Computed values

compound, symmetry, system, theory, remark, result
an isolated pair of neutral Cu and Zr atoms, -, "lowest electronic state found, head-on collision, by centre-of-mass energy", scalar-relativistic CCSD(T), "not checked against measurements; less sure, as one determinant describes the pair poorly", minimum approach distance at an energy of 1 eV 1.876 Å; minimum approach distance at an energy of 3 eV 1.743 Å; minimum approach distance at an energy of 10 eV 1.516 Å; minimum approach distance at an energy of 30 eV 1.285 Å; minimum approach distance at an energy of 100 eV 1.029 Å
SnH₂F⁺ → SnHF⁺ + H (gas phase), -, -, ωB97M-V//ωB97X-D3(BJ), not checked against measurements, dissociation energy (T = 0 K) 2.86 eV
amorphous InGaZnO₄, -, "O atom (bonded to 2 In, 1 Ga and 1 Zn; 3.74 Å from the defect) at an O vacancy (charge +2; the missing O was bonded to 1 In, 1 Ga and 2 Zn; nearest metals Ga at 2.0 Å, Zn at 2.1 Å, Zn at 2.2 Å, In at 2.4 Å and Ga at 3.5 Å)", r²SCAN, "not checked against measurements; a learned potential made the glass; without the cell's charged background, about 0.2 eV higher per unit of positive charge; with the core hole its sign may differ", initial-state contribution to the O 1s binding energy shift from the average over O atoms in the defect-free film 0.42 eV; change in the atom's initial-state O 1s binding energy on introducing the defect 0.41 eV
Ru(C2H4)Cp(CO)2 adsorbed on Ru(10-11), -, -, rev-vdW-DF2, "a ligand is bound by another atom than usual; some starts fell apart, so it may be short-lived", length of the longest C-O bond within the adsorbed species 1.25 Å
CaPdPb, Pnma, "r2SCAN structure, axes b < a < c", LAK + Boltzmann transport with a constant mean free path, not checked against measurements, "transverse Lorentz-force magnetoresistance Δρ/ρ (mean over three axes, B × MFP = 100 T nm) 2.3 %; transverse Lorentz-force magnetoresistance Δρ/ρ (mean over three axes, B × MFP = 1000 T nm) 45 %; ordinary (orbital) longitudinal magnetoresistance averaged over three axes at a field–mean-free-path product of 100 T nm 0.73 %; ordinary (orbital) longitudinal magnetoresistance averaged over three axes at a field–mean-free-path product of 1000 T nm 14 %"
platinum (Pt), Fm3̄m, P substituting for Pt at an intrinsic stacking fault (ISF) on (111), r²SCAN, "not checked against measurements; a lower structure may be missing; may be too low, as whole planes slid", segregation energy at the site closest to the fault plane (negative = bound) -1.045 eV
clean (101̄0)-oriented AlN surface, -, "Cl atom (in CH3AlCl; bonded to Al, and to Al of the surface) of reacted AlMe2Cl (split into CH3AlCl (on Al and N) and CH3 (on Al)), coverage 1.08 per nm²", HSE06 ΔSCF on r²SCAN+rVV10 geometries, "its lab check passed, but had no case like this; other products may be lower", chlorine 2p3/2 ionisation energy referred to the adsorbate-free surface's vacuum level after calibration against a single measured line 204.67 eV
clean (001) face of TiSi₂ in the C54 structure, -, "Cl atom (bonded to Si, and to Ti of the surface) of intact adsorbed SiMe3Cl, coverage 0.64 per nm²", r²SCAN on r²SCAN+rVV10 geometries, "the thin slab distorts; the surface is metastable, as it has a lower form; at best metastable, as a reacted form is lower", "net Bader charge of the chlorine atom in the ground state -0.79 e; Bader atomic charge q(Cl) in the core-hole final state, hole charge counted -0.14 e; Bader electrons gained by the adsorbate upon core-hole creation (overestimates the charge transfer) 0.37"
inward diffusion of F at the Al/Sc-terminated Al3Sc(111) surface, -, "1.1 F atoms/nm², from its most stable site on the surface to that up to 2.15 Å deep", rev-vdW-DF2 + harmonic transition-state theory, not checked against measurements, rate constant at 200 °C expressed as log₁₀(k/s⁻¹) -7.8; rate constant at 300 °C expressed as log₁₀(k/s⁻¹) -4.3; rate constant at 400 °C expressed as log₁₀(k/s⁻¹) -1.7
"2D SnS (monolayer, SnS prototype)", -, "at -1% biaxial strain, relaxed from a polar start", GGA-PBEsol, not checked against measurements, VBM energy with the top-side vacuum level set to zero -4.402 eV; conduction band edge with respect to the vacuum level above the slab -3.173 eV
WAl₅ (0001), P6₃22, outer planes as cut: Al2W/Al3/Al2W/Al3 at depths of 0.0/2.2/4.4/6.6 Å, optB88-vdW//rev-vdW-DF2, not checked against measurements, E_vac − E_F 4.43 eV
amorphous In-Ga-Zn oxide (In:Ga:Zn = 1:4:1), -, "O atom (of a hydroxyl; neighbours Ga at 1.94 Å (which has 5 O), In at 2.09 Å (5 O); H at 0.987 Å; 0.99 Å from the defect) at interstitial H (charge +1; as a hydroxyl; nearest metals Ga at 2.4 Å, Ga at 2.6 Å, In at 2.6 Å, Ga at 2.8 Å and Ga at 2.9 Å)", LAK ΔSCF on r²SCAN geometries, "a learned potential made the glass; includes a lasting rearrangement of the glass; without the cell's charged background, about 0.2 eV higher per unit of positive charge", O 1s binding energy relative to the average for oxygen in the defect-free film 0.95 eV
electron-induced loss of a singly charged chlorine cation from gas-phase CHCl leaving neutral CH and 2 free electrons, -, -, PBE0-D3(BJ)//ωB97X-D3(BJ), a ground state's spin is unsure, 0 K thermochemical limit for the reaction 17.09 eV
OH-terminated amorphous SiO₂ (4.1 OH nm⁻²), -, "octylphosphonic acid adsorbed, 2.90 nm² cell, gas at 10 Pa", transition-state theory on r²SCAN+rVV10, not checked against measurements; one patch of a glass that a learned potential made; the slab has a lower form, "lg θ_eq for molecular adsorption at 250 °C, with no reactions considered -0.7"
clean Cu(111) surface versus an a-SiO₂ surface with 4.1 OH groups per nm², -, "initial uptake of HfCl4 after the inhibitor bis(dimethylamino)dimethylsilane (100 Pa; a full layer wherever it stays), precursor at 10 Pa", transition-state theory on rev-vdW-DF2//r²SCAN+rVV10 (no better than guessing on published processes), "this method missed its lab check on sticking probabilities; first steps on ideal surfaces, not a film's selectivity; one patch of a glass that a learned potential made; the limits are for a further step that takes 1 s or no time; the slab has a lower form; this approach missed its lab check on selectivity; uptake on SiO2 is rough", lower bound on the orders of magnitude by which uptake is faster on Cu(111) than on SiO₂ at 150 °C -7.2; lower bound on the orders of magnitude by which uptake is faster on Cu(111) than on SiO₂ at 250 °C -8.0; upper estimate of log10 of the uptake rate on Cu(111) relative to SiO₂ at 150 °C 1.6; upper estimate of log10 of the uptake rate on Cu(111) relative to SiO₂ at 250 °C 2.2
"CH₃CH₂CH₂(ads) → CH₃CH₂CH(ads) + H(ads) on TiSi(210) (Si termination, b < c < a setting)", -, -, optB88-vdW//rev-vdW-DF2, "the same calculation in rev-vdW-DF2 missed its lab check; the barrier may be too low, as DFT didn't follow the whole path", energy barrier for the surface reaction from the adsorbed initial state 0.72 eV
"amorphous multicomponent oxide with In, Ga and Zn cations in a mole ratio of 1:3:6", -, "O atom (bonded to 1 In, 1 Ga and 1 Zn; 3.62 Å from the defect) at interstitial H (charge +1; as a hydroxyl; nearest metals Zn at 2.5 Å, In at 2.5 Å, Zn at 2.8 Å, In at 2.8 Å and Zn at 2.8 Å)", r²SCAN, "not checked against measurements; a learned potential made the glass; without the cell's charged background, about 0.2 eV higher per unit of positive charge; with the core hole its sign may differ", initial-state contribution to the O 1s binding energy shift from the average over O atoms in the defect-free film 0.39 eV; change in the atom's initial-state O 1s binding energy on introducing the defect -0.25 eV
zinc-blende SiGe, -, "V_Si-P_Ge pair, an ordered alloy, charge -2, spin 1/2, about Cs symmetry, nucleus: Si with 4 Ge at 2.40 Å, 6.24 Å from the atom with the most spin, mean of 2 alike", HSE, -, ∫(ρ↑ − ρ↓) dV over the atom's Voronoi cell 0.008 electrons; s-projected spin magnetization within the atom's PAW sphere 0.001 electrons; local p-channel spin population (PAW-sphere projection) 0.003 electrons
wet-etch reaction in which aqueous HF₂⁻ breaks the Si-Si bond of silicon modeled as a Si(SiH₃)(OH)₂-SiH₃ cluster, -, "3 further explicit waters, etchant at 1 mol/L, associative path", r²SCAN-D4/SMD//B3LYP-D4, "this method missed its lab check; in ωB97M-V/SMD it lies below a neighboring minimum, so is no barrier from that side", Gibbs free energy of TS3 (H transfer) relative to the separated reactants at 25 °C 20.7 kJ mol⁻¹
cobalt (Co), P6₃/mmc, "substitutional Nb solute on the Co site at the core of a basal-slip ⟨a⟩ edge dislocation, Burgers vector 1/3⟨11-20⟩, line along ⟨1-100⟩, glide plane (0001), one defect per 8.7 Å of line", r²SCAN on RPBE geometries, this method missed its lab check in other metals; this method wrongly puts fcc cobalt below hcp, dislocation binding energy E_b (E_b > 0 means attraction) 0.36 eV
bare Cu(100) slab, -, "recoil ejection of Cu from the surface, kick along the outward normal to the Cu atom, which has 8 Cu-Cu bonds to the surface and is outermost, 1.01 nm² cell at 0 K, one trajectory after a recoil of 5.133 eV", r²SCAN molecular dynamics, "may be off, as the trajectory didn't conserve energy well", upward displacement of the Cu atom at 139.58 fs 3.58 Å; upward displacement of the Cu atom at 175.45 fs 4.07 Å
c-silicon, -, "Nbᵢ center, charge +1, spin 1, about C3v symmetry, nucleus: Si with 4 Si at 2.35 to 2.36 Å, 4.52 Å from the atom with the most spin, mean of 3 alike", r²SCAN on HSE06 geometries, sensitive to the k-mesh, ∫(ρ↑ − ρ↓) dV over the atom's Voronoi cell 0.003 electrons
the reaction MoO2(CH3C(O)CC(CH3)O)(acac)* → MoO2(acac)* + CH3C(O)CC(CH3)O* on Mo(110), -, acac: acetylacetonate, RPBE//rev-vdW-DF2, "this method puts whole depositions too far uphill; close to its periodic image, so may depend on the cell's size", Δ_rE for separately adsorbed species -1.14 eV
amorphous Ga₂O₃, -, "Ga atom (bonded to 4 O at 1.80 to 1.91 Å), defect-free, quenched sample 2", r²SCAN, such values missed their lab check; a learned potential made the glass, ⁷¹Ga NMR quadrupolar coupling parameter C_Q -26.0 MHz; electric field gradient asymmetry parameter 0.42
gallium(III) nitride (GaN), P6₃mc, "F_i at the mixed-type threading dislocation (b = a+c), Burgers vector 1/3⟨11-23⟩, line along [0001], glide plane (1-100), lowest core structure found, one defect per 10.4 Å of line", r²SCAN, "this method missed its lab check in Si; the core shifts or is rebuilt, so it depends on the defects' spacing; may not be converged with the cell's size", "segregation energy from the bulk (charge state -1) to the dislocation core (charge state 0), Fermi level at mid-gap, sign chosen so that positive means attraction 3.16 eV; binding energy to the dislocation in charge state +2 (positive = attractive) 5.10 eV; binding energy to the dislocation in charge state +1 (positive = attractive) 4.99 eV; binding energy to the dislocation in charge state 0 (positive = attractive) 4.20 eV; binding energy to the dislocation in charge state -1 (positive = attractive) 3.06 eV"
the gas-phase reaction Ti(NEtMe)4 → Ti(NEtMe)3 + NEtMe, -, -, a collision-limit estimate on PBE0-D3(BJ), not checked against measurements, common logarithm of an upper bound on the high-pressure-limit rate constant in s⁻¹ at 200 °C -14.2; common logarithm of an upper bound on the high-pressure-limit rate constant in s⁻¹ at 300 °C -8.1; common logarithm of an upper bound on the high-pressure-limit rate constant in s⁻¹ at 400 °C -3.9
the gas-phase ion-pair formation e⁻ + InMe2(tBu) → InMe2⁻ + tBu⁺ + e⁻, -, -, r²SCAN-D4//ωB97X-D3(BJ), not checked against measurements, 0 K thermochemical limit for the reaction 7.46 eV
F* on hydroxylated m-HfO₂(001) at 7.6 bridging OH per nm², -, coverage 0.95 per nm², rev-vdW-DF2//r²SCAN+rVV10, not checked against measurements; a bond of the surface opens, adsorption energy (negative if bound) -2.87 eV; adsorption energy with respect to 1/2 F₂(g) -1.69 eV
*CH₃CH → *CH₂CH + *H on Al₃Ta(110) (Al-terminated), -, -, harmonic transition-state theory on rev-vdW-DF2, this method missed its lab check on barriers, log10 of the forward rate constant in s⁻¹ at 200 °C 0.8; log10 of the forward rate constant in s⁻¹ at 300 °C 2.9; log10 of the forward rate constant in s⁻¹ at 400 °C 4.3; log10 of the backward rate constant in site⁻¹ s⁻¹ at 300 °C and unit coverages 8.3
rhombohedral LAO, -, "V_O center, charge 0, atom: Al with 5 O at 1.88 to 1.90 Å, 1.9 Å from the defect", r²SCAN, the vacancy's electrons may be shared out unevenly, net Bader charge on Al in the ground state 2.04 e; defect-induced change in the Bader charge on aluminum -0.48 e
WRh₃, P6₃/mmc, "averaged over orientations, single crystal with fully diffuse surfaces", r²SCAN+SOC + a Boltzmann size-effect model, not checked against measurements; its bulk resistivity comes from a calculation that missed its lab check, "line resistivity at 295 K (5 nm CD, aspect ratio 1) 46.4 μΩ cm; line resistivity at 295 K (10 nm CD, aspect ratio 1) 34.7 μΩ cm; line resistivity at 295 K (20 nm CD, aspect ratio 1) 28.6 μΩ cm; line resistivity at 295 K (50 nm CD, aspect ratio 1) 25.0 μΩ cm"
gas-phase DEA reaction AcOH + e⁻ → OAc⁻ + H, -, parent molecule: acetic acid, PBE0-D3(BJ)//ωB97X-D3(BJ), not checked against measurements, 0 K thermochemical limit for the reaction 1.40 eV